1. Hg2SnGeSb3P [P1]: PET-MAD-S 1.6 (machine-learned potential) lowest Γ-point phonon frequency excluding acoustic modes (imaginary reported as negative) 20.39 cm-1
2. SrMg2Au2Si2 [R-3m]: PET-MAD-S 1.6 (machine-learned potential) lowest Γ-point phonon frequency excluding acoustic modes (imaginary reported as negative) 46.21 cm-1